tetragonal ordered AlAs0.5P0.5 (P-4m2, tetragonal), neutral aluminum antisite on the arsenic site, 32 atoms per supercell, pure elements as reference by DFT-PBE → defect formation energy 3.78 eV
rhombohedral AlGaO3 (R3c, rhombohedral), neutral gallium antisite on the aluminum site, 40 atoms per supercell, pure elements as reference by rSCAN (remark: doubtful: it includes the strain energy of another functional's geometry) → defect formation energy 3.14 eV
cubic ZnAgMg2 (Fm-3m, cubic), neutral magnesium antisite on the zinc site, 32 atoms per supercell, pure elements as reference by PBE+D3(BJ) (remark: doubtful: it includes the strain energy of another functional's geometry) → defect formation energy 0.09 eV
Mo3CrN4 (P-6m2), neutral H interstitial, 32-atom cell, from the pure elements by SevenNet-0 (machine-learned potential) → defect formation energy 1.62 eV
CuPt-ordered In0.5Ga0.5As (R3m, rhombohedral), neutral indium vacancy defect, 28 atoms per supercell, pure elements as reference by PBE+D3(BJ) (remark: doubtful: it includes the strain energy of another functional's geometry) → defect formation energy 2.66 eV
MnB2 (P6/mmm), neutral N interstitial, 24-atom cell, B-rich by vdW-DF-cx (remark: doubtful: it includes the strain energy of another functional's geometry) → defect formation energy 4.64 eV
hcp aluminum (P63/mmc, hexagonal), neutral hydrogen interstitial defect, 48 atoms per supercell, pure elements as reference by DFT (LDA) (remark: doubtful: it includes the strain energy of another functional's geometry) → defect formation energy 0.42 eV
monoclinic ordered Ge0.1Si0.9 (Cm, monoclinic), neutral silicon vacancy defect (site 5 of 9), in the silicon-rich limit, using a cell of 30 atoms by SCAN (remark: doubtful: it includes the strain energy of another functional's geometry) → defect formation energy 4.03 eV
GeSn5N8 (F-43m), neutral N vacancy (next to 4 Sn), 28-atom cell, from the pure elements by LAK (remark: doubtful: it includes the strain energy of another functional's geometry) → defect formation energy 2.24 eV
tetragonal Re2Na2AsP (P4mm, tetragonal), neutral sodium vacancy defect (next to 1 As, 4 Na, 4 P and 4 Re), (001) biaxial strain ε = +3%, 24-atom cell, relative to the pure elements by PET-OMAD-S (machine-learned potential) → defect formation energy 1.01 eV
anatase HfO2 (I41/amd), neutral Hf vacancy, 30-atom cell, Hf-rich by rSCAN (remark: doubtful: it includes the strain energy of another functional's geometry) → defect formation energy 19.09 eV
trigonal SnSi2C3 (P3m1, trigonal), neutral carbon antisite on the silicon site (site 2 of 2), 54 atoms per supercell, pure elements as reference by SevenNet-0 (machine-learned potential) → defect formation energy 4.80 eV
TiSi2-type Al2Ru, neutral lithium interstitial defect, in the aluminum-rich limit, using a cell of 24 atoms by DFT-PBEsol → defect formation energy 4.49 eV
MgIr2Si (Fm-3m), neutral Si-on-Ir antisite, 32-atom cell, from the pure elements by DFT-r2SCAN → defect formation energy 3.00 eV
monoclinic Al6P4AsSb (Cm, monoclinic), neutral phosphorus vacancy defect (site 4 of 4), 36 atoms per supercell, pure elements as reference by DFT-PBE (remark: doubtful: it includes the strain energy of another functional's geometry) → defect formation energy 4.17 eV
TiNi5 (F-43m), neutral Ni-on-Ti antisite, 24-atom cell, Ni-rich by DFT (LDA) → defect formation energy 1.58 eV
2H-chromium diselenide, neutral chromium vacancy defect, 24-atom supercell at +1% equibiaxial strain parallel to (0001), Se-rich growth conditions by SevenNet-0 (machine-learned potential) (remark: doubtful: it includes the strain energy of another functional's geometry) → defect formation energy 1.26 eV
Ruddlesden–Popper Zr2Ba3O7, neutral oxygen vacancy defect (site 2 of 3), 24 atoms per supercell, pure elements as reference by DFT-PBE → defect formation energy 6.26 eV
rhombohedral Hf2CN (R-3m, rhombohedral), neutral nitrogen antisite on the carbon site, 28 atoms per supercell, pure elements as reference by DFT-PBE → defect formation energy -1.38 eV
trigonal ordered Ge0.875Si0.125 (P3m1, trigonal), neutral silicon vacancy defect, in the germanium-rich limit, using a cell of 32 atoms by DFT-r2SCAN (remark: doubtful: it includes the strain energy of another functional's geometry) → defect formation energy 2.73 eV
Bi2Sb2STe5 (P-1), neutral Te vacancy (next to 4 Bi and 2 Sb), 30-atom cell, from the pure elements by DFT (LDA) (remark: doubtful: it includes the strain energy of another functional's geometry) → defect formation energy 1.58 eV
HfTiN2 (P-6m2), neutral Hf vacancy, 36-atom cell, from the pure elements by DFT-PBEsol → defect formation energy 3.90 eV
hexagonal ordered In0.5Ga0.5S (P-6m2, hexagonal), neutral lithium interstitial defect, 32 atoms per supercell, pure elements as reference by r2SCAN+D3(BJ) (remark: doubtful) → defect formation energy -0.70 eV
orthorhombic ordered Ge1.5Si1.5N4 (Imm2, orthorhombic), neutral interstitial nitrogen, 28 atoms per supercell, pure elements as reference by PET-OMat-S (machine-learned potential) → defect formation energy 4.40 eV